Calculated properties

DFT-LDA predicts that W3OsAl2Si6 [P4/mmm] has an attenuation length at a wavelength of 30.4 nm from time-dependent DFT of 29.8 nm, an attenuation length at a wavelength of 58.4 nm from time-dependent DFT of 15.0 nm, a reflectance at a wavelength of 30.4 nm from time-dependent density functional theory of 0.23 % and a reflectance at a wavelength of 58.4 nm from time-dependent density functional theory of 37.1 %.